DFT results

Formula & Case & Functional & Minimum interatomic distance between O of the adsorbed molecule and Cu of the substrate surface [angstrom] & Minimum interatomic distance between Hf of the adsorbed molecule and Cu of the substrate surface [angstrom] & Δd_max(Hf–O)/d_0 upon adsorption [%] & net QTAIM (Bader) charge of the adsorbed species [e] \\
\hline
pristine Cu(111) & tetraisopropoxohafnium adsorbed, supercell area of 1.48 nm² & r2SCAN+rVV10 & 2.12 & 3.16 & 4 & -0.06 \\